- triclinic ordered Hf0.875Ti0.125O2 (No. 1): at 1064 nm, r2SCAN carried to HSE06's gap by Miller's rule max. d_SHG (all polarizations parallel, λ = 1064 nm) 6.54 pm/V, powder d_eff (λ = 1064 nm) 3.65 pm/V, NLO FOM d²/n³ (phase-matched, 1064 nm) 0.38 pm²/V²